[r²SCAN with HSE06 band edges] Mg3P2 (Ia-3), Mg vacancy (remark: further charges may be stable): emission FWHM at room temperature for electron capture in charge state -1 = 0.34 eV
[r²SCAN with HSE06 band edges] monoclinic MgWO4, tungsten-site niobium: emission FWHM at room temperature for electron capture in charge state 0 = 0.65 eV
[r²SCAN with HSE06 band edges] K2NiF4-type Ba2SnO4, barium-site gadolinium: emission bandwidth at room temperature for hole capture by a center of charge -1 = 0.58 eV
[r²SCAN with HSE06 band edges] AgMg2GaS4 (I-42m), Ga vacancy (remark: further charges may be stable): emission FWHM at room temperature for electron capture in charge state 0 = 0.29 eV
[HSE06 hybrid DFT] 3C-SiC (F-43m, No. 216), silicon-site tungsten: emission FWHM at room temperature for electron capture in charge state +2 = 0.45 eV
[r²SCAN with HSE06 band edges] rock-salt SrO (Fm-3m), Sr vacancy: emission FWHM at room temperature for electron capture in charge state -1 = 0.54 eV
[r²SCAN with HSE06 band edges] β-Ca2SiO4 (P21/c, No. 14), calcium-site neodymium, Wyckoff 4e, x = 0.02, y = 0.0, z = 0.3: emission bandwidth at room temperature for hole capture by a center of charge 0 = 0.76 eV
[r²SCAN with HSE06 band edges] N6 O1 P4 (Pnnm, No. 58), oxygen-site carbon: emission FWHM at room temperature for electron capture in charge state 0 = 0.76 eV
[r²SCAN with HSE06 band edges] CuGePS (R3m), Sb on Ge's site: emission bandwidth at room temperature for hole capture by a center of charge 0 = 0.23 eV
[r²SCAN with HSE06 band edges] YSeF (P21/m), Eu on Y's site, site 2e at 0.54 0.25 0.37: emission FWHM at room temperature for electron capture in charge state 0 = 0.33 eV
[r²SCAN with HSE06 band edges] PKU-5 (Al4B6O15), O vacancy, site 9b at 0.07 0.68 0.26 (remark: further charges may be stable): emission FWHM at room temperature for electron capture in charge state +1 = 1.06 eV
[r²SCAN with HSE06 band edges] Ca1 In2 S4 (Cccm, No. 66), indium self-interstitial (remark: further charges may be stable): emission FWHM at room temperature for electron capture in charge state +2 = 0.36 eV
[r²SCAN+rVV10 with HSE06 band edges] Bi3 Ga1 S6 (Cmc21, No. 36), antisite bismuth on the gallium sublattice (remark: further charges may be stable): emission FWHM at room temperature for electron capture in charge state +1 = 0.34 eV
[HSE06 hybrid DFT] orthorhombic YF3 (Pnma), Mg on Y's site (remark: further charges may be stable): emission FWHM at room temperature for electron capture in charge state 0 = 1.09 eV
[r²SCAN with HSE06 band edges] double perovskite Ca2ScSbO6, scandium-site iron (remark: further charges may be stable): emission bandwidth at room temperature for hole capture by a center of charge -1 = 0.63 eV
[r²SCAN with HSE06 band edges] Ca2 Li4 Mg1 N6 Si2 (C2/m, No. 12), magnesium-site chromium (remark: further charges may be stable): emission FWHM at room temperature for electron capture in charge state +1 = 0.67 eV